1. orthorhombic TiV<sub>5</sub>W<sub>3</sub>Ag [Cmme], (001) face: r2SCAN γ<sub>surf</sub> 0.92 J m-2
2. cubic Ba<sub>2</sub>SrUO<sub>6</sub> [Fm-3m], (110) face: r2SCAN (remark: perhaps lowered by a distortion) γ<sub>surf</sub> 0.85 J m-2
3. rhombohedral LaMg<sub>2</sub>Ni<sub>9</sub> [R-3m], (11-23) face: r2SCAN γ<sub>surf</sub> 1.85 J m-2
4. hexagonal NaMo<sub>3</sub>Se<sub>3</sub> [P6<sub>3</sub>/m], (11-20) face: r2SCAN+rVV10 γ<sub>surf</sub> 0.36 J m-2